First-principles data

Crystal; Space group; Case; Functional; Lowest ω_opt(Γ) (< 0 if imaginary) [1/cm]
Cd2SbCl; R3m; -; GGA-PBEsol; 16.80
C22H14N2; P21/c; P = 3 GPa; HSE06+D3(BJ); 53.79
Ta3V3In2; I4mm; -; MACE-MPA-0 (machine-learned potential); 78.20
S (sulphur); I4/mmm; P = 1 GPa; r2SCAN+D3(BJ); 197.7
LaIrSiP; P4/nmm; -; HSE06; 72.47
Ag6Si; P4/mmm; -; HSE06; 75.83
Ba2PtO2F2; I4/mmm; -; SevenNet-l3i5 (machine-learned potential); -60.20
Ba2MnIn2O6; R-3m; -; SevenNet-l3i5 (machine-learned potential); -153.3
GeGaSbSe; P3m1; -; BEEF-vdW; 51.94
BaGa6; Cmcm; -; PET-OMAD-S (machine-learned potential); 20.79
CaNiGa6; P4/mmm; -; MACE-MPA-0 (machine-learned potential); 49.07
In2GaAl2Sb5; I-4m2; -; PET-OMAD-S (machine-learned potential); 37.71
PbTiP2O8; C2/m; -; MACE-MPA-0 (machine-learned potential); -38.10
HgCd5S4Te2; P3m1; -; GGA-PBEsol; 14.74
La2MnAlO6; P4/mmm; -; MACE-MPA-0 (machine-learned potential); -149.3
AuGeSb; F-43m; -; optB88-vdW; 89.90
C4H21NO6; P21/m; P = 0.5 GPa; r2SCAN+D3(BJ); 46.62
TiCo3Al2; P4/mmm; -; GGA-PBEsol; 150.8
C8H6I4; P-1; P = 6 GPa; PET-OMAD-S+D3(BJ) (machine-learned potential); 46.45
TiMnIrPd; P42/mmc; -; PET-OMat-S (machine-learned potential); 88.59
Ni4In3Sn2Sb; P3m1; -; PET-OMat-S (machine-learned potential); 56.55
Cd2NF; Fd-3m; -; PET-MAD-S 1.6 (machine-learned potential); -44.39
PbZnSe2; C2/m; -; PET-MAD-S 1.6 (machine-learned potential); -109.0
MnTiSb2; P-3m1; -; GGA-PBEsol; 137.1